SnMoS<sub>4</sub> (Cm) (+1.6% uniaxial strain along [010]) was studied in LDA, where its density of states within about 0.2 eV of the Fermi energy equals 0.309 states/eV per atom, its energy difference ΔE with respect to the unstrained lattice equals 1.972 meV atom⁻¹ and its applied uniaxial stress (σ > 0 for tension) equals 2.103 GPa.

LaTiPb (P6<sub>3</sub>/mmc) was studied in rev-vdW-DF2, where its density of states within about 0.2 eV of the Fermi energy equals 1.135 states/eV per atom.

Ti<sub>2</sub>TaVSi<sub>8</sub> (C222) was studied in PET-MAD-S 1.6 (machine-learned potential), where its ΔE<sub>f</sub> equals -0.49 eV atom⁻¹.

Li2IrFeO4 (R-3m) was studied in GGA-PBE (remark: doubtful: the run may have ended in a false, metastable or unconverged electronic or spin state), where its ΔE<sub>f</sub> equals -1.19 eV atom⁻¹.